Formula & Case & Functional & Remark & Core-level Co 2p3/2 binding energy (from the Fermi level, calibrated to one measured line) [eV] \\
\hline
bare Co(0001) & Co atom (in C5H5Co; bonded to 5 C, and to 3 Co of the surface) of the adsorbed product of the step Co(C5H5)(CO)* → Co(C5H5)* + CO* (earlier: CoCp(CO)2 dissociates at its bond to CO), coverage 1.19 per nm² & r2SCAN ΔSCF on r2SCAN+rVV10 geometries & its lab check passed, but had no case like this; its calibration, in a metal, may not carry over; the product may have lower forms; about the mean of a spin-split line; less sure for a transition metal in a compound & 778.48 \\